Computed values

Formula  Space group  Theory  Result
V5Ir  Cmmm  HSE06  cell volume per atom 13.0 Å³/atom
ordered GeAl$_{0.5}$Ga$_{1.5}$O$_{4}$  P1, #1  r²SCAN  total (electronic + ionic) dielectric constant 8.6